DFT results

Within DFT-r2SCAN, Ta2NbW3Mo6 [Immm] is found to have a dip position in the reflection spectrum of 540 nm and a reflectivity at the dip wavelength of 52 %.
Within r2SCAN+rVV10 shifted to the HSE06 gap, PbGa2NpCl8 [P2/m] is found to have a n(0) of 2.00, a high-frequency relative permittivity of 3.98, an index of refraction n for 589 nm light of 2.29, a Δn(λ → ∞) of 0.147, a birefringence Δn at 589 nm of 0.354 and a photon energy hν at the 1 per micron onset of direct absorption of 2.03 eV.